GGA-PBEsol gives PbCl2-type CdF2 ((010) in-plane biaxial strain of +2%) (remark: doubtful: two programs disagree under PBEsol) a directionally averaged hole effective mass (harmonic mean) of 5.724 m0.